Computed values

PBEsol gives hcp osmium (remark: without LO-TO splitting) a highest optical phonon frequency at Γ of 223 cm-1.
PBE predicts that In2AlGaO6 in R3 (remark: without LO-TO splitting) has a highest optical phonon frequency at Γ of 629 cm-1.
PET-OMat-S (machine-learned potential) predicts that Mg2CoAg in P4/mmm (remark: without LO-TO splitting) has a highest optical phonon frequency at Γ of 309 cm-1.
PBE gives tetragonal PtNiGa2 intermetallic in P4/mmm, tetragonal (remark: without LO-TO splitting) a highest optical phonon frequency at Γ of 194 cm-1.
r2SCAN gives hexagonal close-packed elemental thallium (remark: doubtful: the k-mesh, or the interpolation on it, may be too coarse; without LO-TO splitting) a highest optical phonon frequency at Γ of 85 cm-1.
PBEsol predicts that zinc-blende cadmium(II) selenide (remark: without LO-TO splitting) has a highest optical phonon frequency at Γ of 167 cm-1. Experiment gives it a zone-centre TO phonon of 169 cm⁻¹ (zincblende, 300 K).
EAM (force field) predicts that orthorhombic TiTa intermetallic in Cmmm, orthorhombic (remark: without LO-TO splitting) has a highest optical phonon frequency at Γ of 243 cm-1.
PET-OMAD-S+D3(BJ) (machine-learned potential) predicts that W2MoSi6 in C222 (-1% biaxial strain in the (001) plane) (remark: without LO-TO splitting) has a highest optical phonon frequency at Γ of 433 cm-1.
r²SCAN+D3(BJ) predicts that ZrSiC2 in P63mc (remark: without LO-TO splitting) has a highest optical phonon frequency at Γ of 829 cm-1.
PBE predicts that trigonal RbTlSnF6 (rubidium thallium tin fluoride) in P3m1, trigonal (remark: without LO-TO splitting) has a highest optical phonon frequency at Γ of 520 cm-1.
PET-OMAD-S (machine-learned potential) predicts that orthorhombic Ti3VSi2Ge2 in Pmmm, orthorhombic (remark: without LO-TO splitting) has a highest optical phonon frequency at Γ of 392 cm-1.
PET-MAD-S 1.6 (machine-learned potential) predicts that TiNbSi2 in Pmmm (remark: without LO-TO splitting) has a highest optical phonon frequency at Γ of 399 cm-1.